{"compound": "CuAl4", "space_group": "I4/mmm", "system": "(110) surface, 4.0 Å film", "method": "PBEsol", "surface energy [J/m^2]": 1.3}
{"compound": "Ti2TaGe6 (001)", "space_group": "C222", "system": "thickness t = 13.5 Å", "method": "PET-OMAD-S (machine-learned potential)", "surface energy [J/m^2]": 1.5}
{"compound": "Sr2PdIn2Sn4", "space_group": "I4/mmm", "system": "(101) surface, 17.0 Å film", "method": "r2SCAN+D3(BJ)-ATM", "surface energy [J/m^2]": 0.6}
{"compound": "Fe3Co2Ni (11-20)", "space_group": "P3m1", "system": "thickness t = 4.9 Å", "method": "PBEsol", "remark": "not the ground state", "surface energy [J/m^2]": 2.8}
{"compound": "PbSe2 (110)", "space_group": "Pa-3", "system": "thickness t = 10.1 Å", "method": "HSE06", "remark": "doubtful: it includes the strain energy of another functional's geometry", "surface energy [J/m^2]": 0.3}
{"compound": "Ac4CoCl5 (100)", "space_group": "Immm", "system": "thickness t = 4.0 Å", "method": "PBEsol", "surface energy [J/m^2]": 0.5}
{"compound": "CsAgSe4 (100)", "space_group": "P2_12_12_1", "system": "thickness t = 8.6 Å", "method": "SevenNet-l3i5 (machine-learned potential)", "surface energy [J/m^2]": 0.1}
{"compound": "Zr2Ta2WC5", "space_group": "C2/m", "system": "(100) surface, 18.4 Å film", "method": "vdW-DF3-opt2", "remark": "doubtful: it includes the strain energy of another functional's geometry", "surface energy [J/m^2]": 3.5}
{"compound": "Nb3AsP2 (100)", "space_group": "Fdd2", "system": "thickness t = 3.6 Å", "method": "r2SCAN", "remark": "doubtful: it includes the strain energy of another functional's geometry", "surface energy [J/m^2]": 2.0}
{"compound": "La2AuCu (100)", "space_group": "Pmn2_1", "system": "thickness t = 9.3 Å", "method": "r2SCAN+rVV10", "surface energy [J/m^2]": 1.1}
{"compound": "Ti8Nb (001)", "space_group": "I4/mmm", "system": "thickness t = 8.0 Å", "method": "r2SCAN", "surface energy [J/m^2]": 1.8}
{"compound": "In3Sb2 (10-10)", "space_group": "P-3m1", "system": "thickness t = 8.5 Å", "method": "r2SCAN+SOC", "surface energy [J/m^2]": 0.4}
{"compound": "Pd3NiCu2 (110)", "space_group": "P4/mmm", "system": "thickness t = 4.1 Å", "method": "HSE06", "remark": "doubtful: it includes the strain energy of another functional's geometry", "surface energy [J/m^2]": 1.3}
{"compound": "YSeF", "space_group": "P63/mmc", "system": "(10-10) surface, 3.5 Å film", "method": "PET-MAD-S 1.6+D3(BJ) (machine-learned potential)", "surface energy [J/m^2]": 0.8}
{"compound": "LaN2 (010)", "space_group": "C2/c", "system": "thickness t = 8.2 Å", "method": "optPBE-vdW", "remark": "doubtful: it includes the strain energy of another functional's geometry", "surface energy [J/m^2]": 1.2}
{"compound": "HfNb2Mo (110)", "space_group": "P4/mmm", "system": "thickness t = 4.6 Å", "method": "PBEsol", "surface energy [J/m^2]": 2.3}
{"compound": "MgSc2Hf", "space_group": "R-3m", "system": "(10-10) surface, 4.6 Å film", "method": "HSE12", "remark": "doubtful: it includes the strain energy of another functional's geometry", "surface energy [J/m^2]": 1.4}
{"compound": "Ta2WMo (110)", "space_group": "P4/mmm", "system": "thickness t = 6.8 Å", "method": "BEEF-vdW", "remark": "doubtful: it includes the strain energy of another functional's geometry", "surface energy [J/m^2]": 3.0}
{"compound": "Mg2Lu Laves phase (10-10)", "system": "thickness t = 15.4 Å", "method": "MS-B86bl", "remark": "doubtful: it includes the strain energy of another functional's geometry", "surface energy [J/m^2]": 0.9}
{"compound": "Ba3Ca (110)", "space_group": "P4/mmm", "system": "thickness t = 10.1 Å", "method": "HSE06", "remark": "doubtful: it includes the strain energy of another functional's geometry", "surface energy [J/m^2]": 0.3}
{"compound": "Sc5BiSe4 (010)", "space_group": "Immm", "system": "thickness t = 8.3 Å", "method": "r2SCAN", "surface energy [J/m^2]": 0.4}
{"compound": "FePt2 (001)", "space_group": "I4/mmm", "system": "thickness t = 22.6 Å", "method": "LDA", "remark": "doubtful: it includes the strain energy of another functional's geometry", "surface energy [J/m^2]": 2.3}
{"compound": "NbRh", "space_group": "Pmma", "system": "(110) surface, 6.5 Å film", "method": "HSE06", "remark": "doubtful: it includes the strain energy of another functional's geometry", "surface energy [J/m^2]": 2.7}
{"compound": "In3Al2AsSb4 (100)", "space_group": "C2", "system": "thickness t = 14.9 Å", "method": "PET-OMAD-S+D3(BJ) (machine-learned potential)", "surface energy [J/m^2]": 0.9}
{"compound": "Li2SnF6 (001)", "space_group": "P4_2/mnm", "system": "thickness t = 18.4 Å", "method": "PET-OMat-S+D3(BJ) (machine-learned potential)", "surface energy [J/m^2]": 0.4}
{"compound": "HgZn3Te4 (010)", "space_group": "Cm", "system": "thickness t = 10.9 Å", "method": "r2SCAN", "surface energy [J/m^2]": 0.3}
{"compound": "RbAuC2 (110)", "space_group": "P4/mmm", "system": "thickness t = 15.8 Å", "method": "PBEsol", "surface energy [J/m^2]": 0.1}
{"compound": "AcBr2I (010)", "space_group": "Cmcm", "system": "thickness t = 12.2 Å", "method": "PBEsol", "surface energy [J/m^2]": 0.1}
{"compound": "Na2Cu2ZrS4 (001)", "space_group": "C2/m", "system": "thickness t = 6.5 Å", "method": "HSE06", "surface energy [J/m^2]": 0.3}
{"compound": "SrPt2Zn4", "space_group": "P42/mnm", "system": "(001) surface, 10.3 Å film", "method": "optB88-vdW", "remark": "doubtful: it includes the strain energy of another functional's geometry", "surface energy [J/m^2]": 1.4}
{"compound": "RuAl2", "space_group": "I4/mmm", "system": "(001) surface, 4.2 Å film", "method": "PBEsol", "surface energy [J/m^2]": 1.8}
{"compound": "RuNiCuAl2 (100)", "space_group": "I4mm", "system": "thickness t = 4.4 Å", "method": "HSE06", "remark": "doubtful: it includes the strain energy of another functional's geometry", "surface energy [J/m^2]": 2.5}